First-principles data

monoclinic HfO2, pair made of a S-on-O substitution and a Sr-on-Hf substitution (SO–SrHf), charge -1, spin 1/2, on the O site with 3 Hf at a mean 2.08 Å, about C1 symmetry, nucleus: Hf with 6 O at 2.02 to 2.21 Å and 1 S at 2.49 Å, 2.49 Å from the atom with the most spin | PBEsol on HSE06 geometries (remark: this charge is never the stable one; the isotropic part lacks core polarization) | ¹⁷⁷Hf isotropic hyperfine parameter a_iso -9.66 MHz | ¹⁷⁷Hf anisotropic hyperfine parameter b (A∥ = a + 2b) -0.47 MHz